When a Zn atom (bonded to 4 O at 1.92 to 2.01 Å) in amorphous In-Ga-Zn oxide (In:Ga:Zn = 5:1:6) (defect-free, quenched sample 1) is calculated with LAK on r2SCAN geometries (remark: such values missed their lab check; a learned potential made the glass), the ⁶⁷Zn quadrupolar coupling constant C_Q is 17.2 MHz.
We ran HSE on a chromium dopant on a titanium site in tetragonal barium titanium oxide (remark: the perfect host is probably unstable at 0 K; a further charge may be stable; this method missed its lab check) and found that its highest stable charge state is 2 e and its lowest charge state that is stable is -1 e.